DFT results

Interstitial O (charge -2; 0.6 Å into the amorphous SiO2 from the interface; nearest its centre are O at 0.0 Å, Si at 1.6 Å and Hf at 2.1 Å) in a stack of orthorhombic HfO2(100) on amorphous SiO2 was studied in PBEsol on HSE06 geometries (remark: atoms' shifts narrowly missed their lab check; one small model of the interface), where its initial-state O 1s binding energy shift due to the defect, for a single atom 3.6 Å from the defect centre equals -0.51 eV, its initial-state Si 2p binding energy shift due to the defect, for a single atom 3.8 Å from the defect centre equals -0.35 eV and its initial-state O 1s binding energy shift due to the defect, for a single atom 3.8 Å from the defect centre equals -0.31 eV.
Within PBEsol on HSE06 geometries, an O vacancy (charge +2; 2.0 Å into the amorphous SiO2 from the interface at the Si face (0001) of 4H-SiC; nearest its centre are O at 1.6 Å, Si at 1.9 Å and C at 2.2 Å) in a stack of N-incorporated SiO2 on the polar surfaces of 4H-SiC (remark: atoms' shifts narrowly missed their lab check; one small model of the interface; atoms move off their sites) is found to have an initial-state O 1s binding energy shift due to the defect, for a single atom 1.6 Å from the defect centre of 0.63 eV, an initial-state Si 2p binding energy shift due to the defect, for a single atom 1.9 Å from the defect centre of 0.34 eV, an initial-state C 1s binding energy shift due to the defect, for a single atom 2.2 Å from the defect centre of 0.78 eV, an initial-state O 1s binding energy shift due to the defect, for a single atom 2.7 Å from the defect centre of 0.48 eV, an initial-state Si 2p binding energy shift due to the defect, for a single atom 2.8 Å from the defect centre of 1.05 eV and an initial-state Si 2p binding energy shift due to the defect, for a single atom 2.9 Å from the defect centre of 0.73 eV.
A Si dangling bond (backed by three Si, a centre of the Pb family) (charge 0; spin moment 1 μB; 1.1 Å into the Si from the interface; nearest its centre are Si at 0.0 Å, Si at 2.3 Å and Si at 2.4 Å) in a stack of SiO2 on Si(001) (model 2) was studied in PBEsol on HSE06 geometries (remark: atoms' shifts narrowly missed their lab check; one small model of the interface), where its initial-state O 1s binding energy shift due to the defect, for a single atom 3.6 Å from the defect centre equals -0.01 eV, its defect-induced Si 2p BE shift without final-state effects (mean of 2 atoms 3.7 Å from the defect center) equals 0.03 eV, its initial-state Si 2p binding energy shift due to the defect, for a single atom 3.8 Å from the defect centre equals 0.03 eV, its defect-induced Si 2p BE shift without final-state effects (mean of 2 atoms 3.9 Å from the defect center) equals 0.00 eV, its defect-induced Si 2p BE shift without final-state effects (mean of 2 atoms 4.0 Å from the defect center) equals 0.00 eV and its initial-state O 1s binding energy shift due to the defect, for a single atom 4.0 Å from the defect centre equals -0.01 eV.